Computed values

compound & space group & system & method & WF [eV] \\
\hline
Fe2Ga3 & P-3m1 & (01-11) surface & r2SCAN meta-GGA & 4.55 \\